Simulation summary

| Crystal | Case | Theory | Remark | Result |
|---|---|---|---|---|
| amorphous multicomponent oxide with In, Ga and Zn cations in a mole ratio of 3:1:2 | O atom (bonded to 2 In and 2 Zn; 2.68 Å from the defect) at an O vacancy with one H 3.3 Å away (charge -1; as H on metal; the missing O was bonded to 3 In and 1 Zn; the metals nearest to the vacant site are In at 1.7 Å, In at 2.1 Å, In at 2.5 Å, In at 2.7 Å and Zn at 3.7 Å) | LAK on r2SCAN geometries | such values missed their lab check; a learned potential made the glass; it may ionize in a larger cell; metals trap two of the electrons, and in HSE06 such forms are almost never as stable as charge +1 | ¹⁷O quadrupolar coupling constant C_Q -2.93 MHz |
| amorphous oxide of Ga and Zn in the atomic ratio 1:5 | O atom (bonded to 1 Ga and 3 Zn; 3.21 Å from the defect) at interstitial H (charge -1; as a hydroxyl; nearest metals Zn at 2.5 Å, Zn at 2.6 Å, Zn at 2.7 Å, Zn at 2.8 Å and Zn at 2.9 Å) | DFT (r2SCAN) | such values missed their lab check; a learned potential made the glass; metals trap two of the electrons, and in HSE06 such forms are almost never as stable as charge +1; includes a lasting rearrangement of the glass | ¹⁷O quadrupolar coupling constant C_Q -2.04 MHz; EFG asymmetry parameter η 0.49 |
| amorphous multicomponent oxide with In, Ga and Zn cations in a mole ratio of 4:1:1 | O atom (bonded to 1 In, 1 Ga and 1 Zn; to 2 In, 1 Ga and 1 Zn without the defect; 3.11 Å from the defect) at an O vacancy holding one H (charge -1; as H on metal; the missing O was bonded to 2 In, 1 Ga and 1 Zn; nearest metals Zn at 2.0 Å, In at 2.2 Å, In at 2.3 Å, Ga at 2.5 Å and Ga at 3.3 Å) | LAK on r2SCAN geometries | such values missed their lab check; a learned potential made the glass; it may ionize in a larger cell; metals trap two of the electrons, and in HSE06 such forms are almost never as stable as charge +1 | ¹⁷O quadrupolar coupling constant C_Q 3.95 MHz |
| amorphous oxide of In and Zn in the atomic ratio 2:1 | O atom (bonded to 3 In and 1 Zn at 1.96 to 2.44 Å), quenched sample no. 3, free of defects | LAK on r2SCAN geometries | such values missed their lab check; a learned potential made the glass; the sign means little, as η is near 1 | ¹⁷O quadrupolar coupling constant C_Q -3.00 MHz |
| amorphous In-Ga-Zn oxide (In:Ga:Zn = 3:2:1) | O atom (bonded to 2 In and 1 Ga; 3.11 Å from the defect) at an O vacancy holding one H (charge -1; as H on metal; the missing O was bonded to 2 In and 1 Ga; nearest metals Ga at 1.7 Å, In at 1.8 Å, In at 2.2 Å, Ga at 3.1 Å and Ga at 3.4 Å) | LAK on r2SCAN geometries | such values missed their lab check; a learned potential made the glass; it may ionize in a larger cell; metals trap two of the electrons, and in HSE06 such forms are almost never as stable as charge +1 | ¹⁷O quadrupolar coupling constant C_Q 4.15 MHz |
| amorphous multicomponent oxide with In, Ga and Zn cations in a mole ratio of 1:3:6 | O atom (bonded to 2 Ga and 1 Zn; 2.46 Å from the defect) at an O vacancy holding two H (charge 0; as two H on metals; the missing O was bonded to 1 Ga and 3 Zn; nearest metals Ga at 1.6 Å, Zn at 2.1 Å, Zn at 2.2 Å, Zn at 2.7 Å and Zn at 3.4 Å) | HSE06 on r2SCAN geometries | such values missed their lab check; a learned potential made the glass | ¹⁷O quadrupolar coupling constant C_Q 4.88 MHz |
| amorphous oxide of In and Ga in the atomic ratio 1:2 | O atom (bonded to 1 In and 3 Ga; to 3 Ga without the defect; 3.50 Å from the defect) at an O vacancy (charge 0; the missing O was bonded to 2 In and 1 Ga; nearest metals Ga at 1.6 Å, In at 1.7 Å, In at 2.7 Å, In at 2.9 Å and Ga at 3.4 Å) | DFT (r2SCAN) | such values missed their lab check; a learned potential made the glass | ¹⁷O quadrupolar coupling constant C_Q 3.10 MHz; EFG asymmetry parameter η 0.43 |
| a-InGaZnO4 obtained at a quenching rate of 3 K ps⁻¹ | O atom (of a hydroxyl; neighbours Zn at 1.90 Å (which has 4 O), Zn at 1.95 Å (4 O), Zn at 2.03 Å (5 O); H at 1.032 Å; 1.03 Å from the defect) at interstitial H (charge +1; as a hydroxyl; nearest metals Zn at 2.3 Å, Zn at 2.4 Å, Zn at 2.5 Å, Ga at 2.6 Å and In at 2.9 Å) | LAK on r2SCAN geometries | such values missed their lab check; a learned potential made the glass; includes a lasting rearrangement of the glass; the sign means little, as η is near 1 | ¹⁷O quadrupolar coupling constant C_Q -3.32 MHz; EFG asymmetry parameter η 0.80 |
| amorphous oxide of In and Zn in the atomic ratio 1:5 | O atom (bonded to 4 Zn; to 5 Zn without the defect; 3.40 Å from the defect) at an O vacancy holding one H (charge +1; as H on metal; the missing O was bonded to 4 Zn; nearest metals Zn at 1.9 Å, Zn at 2.0 Å, Zn at 2.1 Å, Zn at 3.1 Å and Zn at 3.1 Å) | LAK on r2SCAN geometries | such values missed their lab check; a learned potential made the glass; the sign means little, as η is near 1 | ¹⁷O quadrupolar coupling constant C_Q -2.65 MHz |
| amorphous Ga-Zn oxide (Ga:Zn = 2:1) | O atom (bonded to 2 Ga and 1 Zn; 3.57 Å from the defect) at interstitial H (charge +1; as a hydroxyl; nearest metals Ga at 2.4 Å, Zn at 2.5 Å, Ga at 2.5 Å, Ga at 2.6 Å and Zn at 3.3 Å) | LAK on r2SCAN geometries | such values missed their lab check; a learned potential made the glass | ¹⁷O quadrupolar coupling constant C_Q 5.11 MHz |
| amorphous In-Ga-Zn oxide (In:Ga:Zn = 5:1:6) | O atom (bonded to 1 In and 3 Zn; 3.26 Å from the defect) at interstitial H (charge -1; as H on metal; nearest metals Zn at 1.6 Å, In at 2.6 Å, Zn at 2.7 Å, Ga at 3.1 Å and Zn at 3.1 Å) | HSE06 on r2SCAN geometries | such values missed their lab check; a learned potential made the glass; usually not the lowest form at this charge; includes a lasting rearrangement of the glass | ¹⁷O quadrupolar coupling constant C_Q 2.99 MHz |
| amorphous oxide of In and Ga in the atomic ratio 1:1 | O atom (bonded to 2 In and 1 Ga; 3.08 Å from the defect) at interstitial H (charge +1; as a hydroxyl; nearest metals Ga at 2.4 Å, In at 2.6 Å, In at 2.6 Å, In at 2.7 Å and In at 2.9 Å) | DFT (r2SCAN) | such values missed their lab check; a learned potential made the glass | ¹⁷O quadrupolar coupling constant C_Q 6.07 MHz; EFG asymmetry parameter η 0.21 |
| amorphous In-Ga-Zn oxide (In:Ga:Zn = 2:1:3) | O atom (bonded to 1 Ga and 2 Zn; 2.86 Å from the defect) at an O vacancy holding two H (charge 0; as two H on metals; the missing O was bonded to 1 Ga and 3 Zn; nearest metals Zn at 1.9 Å, Zn at 2.0 Å, Zn at 2.5 Å, Ga at 3.2 Å and Zn at 3.3 Å) | LAK on r2SCAN geometries | such values missed their lab check; a learned potential made the glass | ¹⁷O quadrupolar coupling constant C_Q 4.43 MHz |
| amorphous In-Zn oxide (In:Zn = 5:1) | O atom (bonded to 4 In at 2.09 to 2.49 Å) (the lower in coupling of 2 such), defect-free, quenched sample 3 | LAK on r2SCAN geometries | such values missed their lab check; a learned potential made the glass; the sign means little, as η is near 1 | ¹⁷O quadrupolar coupling constant C_Q -1.32 MHz |
| amorphous oxide of In and Ga in the atomic ratio 3:1 | O atom (bonded to 4 In at 2.07 to 2.32 Å), quenched sample no. 6, free of defects | r2SCAN with semicore states | such values missed their lab check; a learned potential made the glass; the sign means little, as η is near 1 | ¹⁷O quadrupolar coupling constant C_Q 1.95 MHz |
| amorphous Ga2O3 | O atom (bonded to 3 Ga; 3.60 Å from the defect) at interstitial H (charge -1; as a hydroxyl; nearest metals Ga at 2.3 Å, Ga at 2.5 Å, Ga at 2.7 Å, Ga at 2.8 Å and Ga at 3.0 Å) | LAK on r2SCAN geometries | such values missed their lab check; a learned potential made the glass; metals trap two of the electrons; includes a lasting rearrangement of the glass | ¹⁷O quadrupolar coupling constant C_Q 4.87 MHz |
| amorphous oxide of In and Zn in the atomic ratio 1:2 | O atom (bonded to 3 In; 3.17 Å from the defect) at an O vacancy holding two H (charge +2; as one H on metal and a hydroxyl; the missing O was bonded to 2 In and 2 Zn; nearest metals Zn at 1.9 Å, In at 2.4 Å, Zn at 2.7 Å, In at 2.7 Å and Zn at 3.1 Å) | DFT (r2SCAN) | such values missed their lab check; a learned potential made the glass | ¹⁷O quadrupolar coupling constant C_Q 4.38 MHz; EFG asymmetry parameter η 0.68 |
| amorphous multicomponent oxide with In, Ga and Zn cations in a mole ratio of 1:1:4 | O atom (bonded to 2 In and 2 Zn at 2.00 to 2.20 Å), quenched sample no. 6, free of defects | LAK on r2SCAN geometries | such values missed their lab check; a learned potential made the glass | ¹⁷O quadrupolar coupling constant C_Q 2.25 MHz |
| amorphous oxide of In and Zn in the atomic ratio 1:1 | O atom (bonded to 3 In and 1 Zn at 2.00 to 2.26 Å), quenched sample no. 5, free of defects | r2SCAN with semicore states | such values missed their lab check; a learned potential made the glass | ¹⁷O quadrupolar coupling constant C_Q -2.04 MHz |
| amorphous oxide of Ga and Zn in the atomic ratio 5:1 | O atom (bonded to 2 Ga and 2 Zn; 2.96 Å from the defect) at an O vacancy (charge +2; the missing O was bonded to 3 Ga; nearest metals Ga at 2.0 Å, Ga at 2.2 Å, Ga at 2.2 Å, Ga at 3.1 Å and Ga at 3.6 Å) | HSE06 on r2SCAN geometries | such values missed their lab check; a learned potential made the glass; the sign means little, as η is near 1 | ¹⁷O quadrupolar coupling constant C_Q 3.71 MHz |
| amorphous oxide of In and Ga in the atomic ratio 1:5 | O atom (bonded to 3 Ga at 1.85 to 1.99 Å), quenched sample no. 5, free of defects | LAK on r2SCAN geometries | such values missed their lab check; a learned potential made the glass | ¹⁷O quadrupolar coupling constant C_Q 5.23 MHz |
| amorphous multicomponent oxide with In, Ga and Zn cations in a mole ratio of 2:3:1 | O atom (bonded to 1 In and 2 Ga; 2.84 Å from the defect) at interstitial H (charge -1; as a hydroxyl; nearest metals Ga at 2.3 Å, Ga at 2.4 Å, In at 2.7 Å, In at 2.8 Å and In at 3.0 Å) | HSE06 on r2SCAN geometries | such values missed their lab check; a learned potential made the glass; metals trap two of the electrons, and in HSE06 such forms are almost never as stable as charge +1; includes a lasting rearrangement of the glass | ¹⁷O quadrupolar coupling constant C_Q 5.35 MHz |
| amorphous Ga-Zn oxide (Ga:Zn = 1:2) | O atom (bonded to 4 Zn; 3.43 Å from the defect) at interstitial H (charge +1; as a hydroxyl; nearest metals Ga at 2.5 Å, Zn at 2.6 Å, Zn at 2.7 Å, Ga at 2.8 Å and Zn at 3.0 Å) | DFT (r2SCAN) | such values missed their lab check; a learned potential made the glass; includes a lasting rearrangement of the glass | ¹⁷O quadrupolar coupling constant C_Q -1.15 MHz; EFG asymmetry parameter η 0.53 |
| amorphous In2O3 | O atom (bonded to 3 In; 2.69 Å from the defect) at an O vacancy with one H 2.5 Å away (charge -1; as H on metal; the missing O was bonded to 3 In; the metals nearest to the vacant site are In at 1.7 Å, In at 2.0 Å, In at 2.5 Å, In at 3.3 Å and In at 4.0 Å) | HSE06 on r2SCAN geometries | such values missed their lab check; a learned potential made the glass; it may ionize in a larger cell; metals trap two of the electrons, and in HSE06 such forms are almost never as stable as charge +1 | ¹⁷O quadrupolar coupling constant C_Q 4.02 MHz |
| amorphous In-Ga oxide (In:Ga = 2:1) | O atom (neighbours Ga at 1.86 Å (which has 4 O), Ga at 2.08 Å (4 O), In at 2.13 Å (5 O), In at 2.47 Å (6 O); 2.46 Å from the defect) at an O vacancy (charge 0; the missing O was bonded to 1 In and 2 Ga; nearest metals In at 1.8 Å, Ga at 1.8 Å, Ga at 2.7 Å, Ga at 3.0 Å and In at 3.6 Å) | LAK on r2SCAN geometries | such values missed their lab check; a learned potential made the glass; the structure isn't a minimum in HSE06; it may ionize in a larger cell | ¹⁷O quadrupolar coupling constant C_Q 3.66 MHz; EFG asymmetry parameter η 0.40 |
| amorphous multicomponent oxide with In, Ga and Zn cations in a mole ratio of 10:1:1 | O atom (bonded to 4 In at 2.12 to 2.31 Å), quenched sample no. 5, free of defects | r2SCAN with semicore states | such values missed their lab check; a learned potential made the glass | ¹⁷O quadrupolar coupling constant C_Q 2.38 MHz |
| amorphous multicomponent oxide with In, Ga and Zn cations in a mole ratio of 3:1:1 | O atom (bonded to 2 In and 1 Ga at 1.86 to 2.18 Å) (the lower in coupling of 2 such), quenched sample no. 5, free of defects | r2SCAN with semicore states | such values missed their lab check; a learned potential made the glass | ¹⁷O quadrupolar coupling constant C_Q 4.88 MHz |
| amorphous multicomponent oxide with In, Ga and Zn cations in a mole ratio of 5:1:3 | O atom (bonded to 1 In and 2 Ga; 3.24 Å from the defect) at an O vacancy (charge 0; the missing O was bonded to 2 In, 1 Ga and 1 Zn; nearest metals In at 1.7 Å, In at 1.9 Å, Zn at 2.6 Å, Ga at 3.2 Å and Ga at 3.3 Å) | DFT (r2SCAN) | such values missed their lab check; a learned potential made the glass | ¹⁷O quadrupolar coupling constant C_Q 4.97 MHz; EFG asymmetry parameter η 0.78 |